SnNi3S2Se2 (space group C2), neutral S-on-Sn antisite, 32-atom cell
functional: r2SCAN+SOC
electronic density of states near the Fermi level (within about 0.4 eV): 0.740 states/eV per atom

Au3Ag2 intermetallic (space group I4/mmm), neutral V_Au (next to 4 Ag and 8 Au), 25 atoms per supercell
functional: DFT (PBEsol)
electronic density of states near the Fermi level (within about 0.4 eV): 0.253 states/eV per atom

MnCoPd3Ni3 intermetallic (space group P4mm), Zn_Ni (next to 2 Co, 2 Mn, 6 Ni and 2 Pd), 1-in-12 replacement
functional: AM05
electronic density of states near the Fermi level (within about 0.4 eV): 1.180 states/eV per atom
spin polarisation near the Fermi level: -49.96 %
net spin magnetic moment per cell: 32.34 μ_B
maximum local spin moment: 3.513 μ_B

NiCu3Al2 intermetallic (space group P3m1), Si_Al (site 3 of 4), 25% Si-doped
functional: DFT-LDA
electronic density of states near the Fermi level (within about 0.4 eV): 0.527 states/eV per atom
net spin magnetic moment per cell: 0.001 μ_B
maximum local spin moment: 0.001 μ_B

Mg9InGa2 (space group P4/mmm), Si substituting for Ga, 1 in 8
functional: HSE06 hybrid DFT
electronic density of states near the Fermi level (within about 0.4 eV): 0.344 states/eV per atom

PtPd2Te6 (platinum palladium telluride) (space group P-3m1), neutral O_i, 36 atoms per supercell
functional: r2SCAN meta-GGA
electronic density of states near the Fermi level (within about 0.4 eV): 0.413 states/eV per atom

Ca5Zn3 intermetallic (space group Fmmm), Cu_Zn (8-fold site), 1-in-12 replacement
functional: DFT-LDA
electronic density of states near the Fermi level (within about 0.4 eV): 0.906 states/eV per atom

Cd3PtAu2 intermetallic (space group P4/mmm)
functional: r2SCAN meta-GGA
electronic density of states near the Fermi level (within about 0.4 eV): 0.295 states/eV per atom

Mo12IrNiAl2 intermetallic (space group Pmm2), neutral V_Al (site 1 of 2), 32 atoms per supercell
functional: DFT (PBEsol)
remark: doubtful: the average over energy may be far from the value at the Fermi level itself, and can even change the other way
electronic density of states near the Fermi level (within about 0.4 eV): 0.866 states/eV per atom

TaNbNi intermetallic (space group Fmmm), neutral V_Ta, 36 atoms per supercell
functional: r2SCAN meta-GGA
electronic density of states near the Fermi level (within about 0.4 eV): 0.941 states/eV per atom

Rb2AcOsO6 (rubidium actinium osmium oxide) (space group Fm-3m), Cl_O, 16.7% Cl-doped
functional: HISS+SOC
electronic density of states near the Fermi level (within about 0.4 eV): 0.003 states/eV per atom

La2Sc2Bi2P (lanthanum scandium bismuth phosphide) (space group I4/mmm)
functional: DFT-LDA
electronic density of states near the Fermi level (within about 0.4 eV): 0.867 states/eV per atom